Simulation summary

When an N atom (bonded to 2 C and Mo; one of 2 alike) of intact adsorbed Mo(NMe2)4 on amorphous HfO2 with 6.7 OH per nm² (coverage 0.84 per nm²) is calculated with r2SCAN on r2SCAN+rVV10 geometries (remark: one small patch, and a learned potential made the glass; a lower magnetic state wasn't used; at best metastable, as a reacted form is lower), the atoms-in-molecules (AIM) charge on N in the ground state is -1.11 e, the Bader charge of N with the core hole (hole charge included) is -1.14 e, the Bader electrons gained by the adsorbate upon core-hole creation (overestimates the charge transfer) is 0.17 and the difference between the highest and lowest initial-state N 1s shifts of like atoms is 0.21 eV.

We ran r2SCAN on r2SCAN+rVV10 geometries on an N atom (in C6H18N3Ta; bonded to 2 C and Ta; N-C 1.46 Å, N-Ta 1.94 Å) of the adsorbed product of the step O-H* + O-Ta(NMe2)4* → (O)2Ta(NMe2)3* + HNMe2 (earlier: Ta(NMe2)5 binds at O-H and loses NMe2 as HNMe2) on a-InGaZnO4 (6.9 OH/nm²) (surface coverage 0.86 nm⁻²) (remark: one small patch, and a learned potential made the glass; the surface is metastable, as it has a lower form; the product may have lower forms) and found that its atoms-in-molecules (AIM) charge on N in the ground state is -1.25 e, its Bader charge of N with the core hole (hole charge included) is -1.16 e and its Bader electrons gained by the adsorbate upon core-hole creation (overestimates the charge transfer) is 0.19.

We ran r2SCAN on r2SCAN+rVV10 geometries on a surface N atom (bonded to H and Si, and to Sb of the adsorbate; accepting an H bond from N, donating an H bond to N; level with the adsorbate-free surface's top heavy atom) beside the adsorbed product of the step N-H* + Sb(NMe2)3 → N-Sb(NMe2)2* + HNMe2 on (0001) surface of β-Si3N4 with NH2 and NH coverages of 6.0 and 6.0 nm⁻² (surface coverage 0.67 nm⁻²) (remark: the product may have lower forms) and found that its atoms-in-molecules (AIM) charge on N in the ground state is -1.75 e.

We ran r2SCAN on gallium-site calcium neighboring a missing nitrogen atom in wurtzite GaN (charge 0, atom: N with 3 Ga at 1.89 to 1.90 Å and 1 Ca at 2.22 Å, 2.2 Å from the defect) (remark: the vacancy's electrons may be shared out unevenly) and found that its QTAIM atomic charge of N in the ground state is -1.67 e and its Δq_Bader(N) relative to the pristine bulk is -0.06 e.

When an N atom (bonded to 3 H, and to Ga of the surface) of intact adsorbed NH3 on clean GaAs(110) slab (surface coverage 0.74 nm⁻²) is calculated with r2SCAN on r2SCAN+rVV10 geometries, the atoms-in-molecules (AIM) charge on N in the ground state is -1.30 e, the Bader charge of N with the core hole (hole charge included) is -1.30 e and the Bader electrons gained by the adsorbate upon core-hole creation (overestimates the charge transfer) is 0.32.

When an N atom (bonded to 2 C and Ta) of intact adsorbed Ta(NtBu)(NEt2)3 on clean Si(100)-p(2×2) surface with asymmetric dimers (surface coverage 0.42 nm⁻²) is calculated with r2SCAN on r2SCAN+rVV10 geometries (remark: at best metastable, as a reacted form is lower), the atoms-in-molecules (AIM) charge on N in the ground state is -1.20 e, the Bader charge of N with the core hole (hole charge included) is -1.16 e and the Bader electrons gained by the adsorbate upon core-hole creation (overestimates the charge transfer) is 0.35.

When an N atom (in C6H17N3Zr; bonded to 2 C and Zr; N-C 1.44 to 1.45 Å, N-Zr 2.04 Å; one of 2 alike) of the adsorbed product of the step O-Zr(NMe2)3* + H → O-Zr(NMe2)2(NMeCH2)* + H2 (earlier: Zr(NMe2)4 binds at O-H and loses NMe2 as HNMe2) on α-cristobalite SiO2(101) surface with 4.9 single silanol groups per nm² (surface coverage 0.61 nm⁻²) is calculated with r2SCAN on r2SCAN+rVV10 geometries (remark: the product may have lower forms), the atoms-in-molecules (AIM) charge on N in the ground state is -1.30 e, the Bader charge of N with the core hole (hole charge included) is -1.21 e, the Bader electrons gained by the adsorbate upon core-hole creation (overestimates the charge transfer) is 0.12 and the difference between the highest and lowest initial-state N 1s shifts of like atoms is 0.05 eV.

We ran r2SCAN on r2SCAN+rVV10 geometries on an N atom (in C9H17HfN2; bonded to 2 C and Hf; N-C 1.45 to 1.46 Å, N-Hf 2.04 Å) of reacted HfCp(NMe2)3 (split into C9H17HfN2 (on O) and C2H6N (on Sn)) on bare rutile SnO2(110) (coverage 0.78 per nm²) (remark: other products may be lower) and found that its atoms-in-molecules (AIM) charge on N in the ground state is -1.27 e, its Bader charge of N with the core hole (hole charge included) is -1.20 e and its Bader electrons gained by the adsorbate upon core-hole creation (overestimates the charge transfer) is 0.25.

We ran r2SCAN on r2SCAN+rVV10 geometries on an N atom (in C2H6N; bonded to 2 C, and to 2 Ga of the surface) of the adsorbed product of the step Hf(NMe2)4 → Hf(NMe2)3* + NMe2* on bare β-Ga2O3(010) (coverage 0.73 per nm²) (remark: the surface is metastable, as it has a lower form; the product may have lower forms) and found that its atoms-in-molecules (AIM) charge on N in the ground state is -1.25 e, its Bader charge of N with the core hole (hole charge included) is -1.20 e and its Bader electrons gained by the adsorbate upon core-hole creation (overestimates the charge transfer) is 0.35.

When an N atom (bonded to 4 Ti at 1.95 to 2.08 Å; 2.2 Å from the defect's centre; in the electrode's outer plane) at a Ti vacancy (in the electrode's outer plane) in a stack of amorphous SiO2 between TiN(001) electrodes with 1.7 more O per nm² is calculated with r2SCAN (remark: one small model of the interface), the nitrogen net charge from Bader partitioning of the ground-state density is -1.56 e.

We ran r2SCAN on r2SCAN+rVV10 geometries on a surface N atom (bonded to H and 3 Ti, and to Ga of the adsorbate; 0.2 Å above the adsorbate-free surface's top heavy atom) beside the adsorbed product of the step N-H* + GaMe3 → N-GaMe2* + CH4 on NH-terminated TiN(111) (1 ML of NH on the sites of the next N layer) (surface coverage 1.08 nm⁻²) (remark: an idealized termination; the product may have lower forms) and found that its atoms-in-molecules (AIM) charge on N in the ground state is -1.54 e and its Bader charge of N with the core hole (hole charge included) is -1.38 e.

We ran r2SCAN on In on Zn's site next to N on Se's site in zinc-blende ZnSe (space group F-43m) (charge 0, atom: N with 3 Zn at 1.99 Å and 1 In at 2.12 Å, part of the defect) and found that its QTAIM atomic charge of N in the ground state is -1.43 e.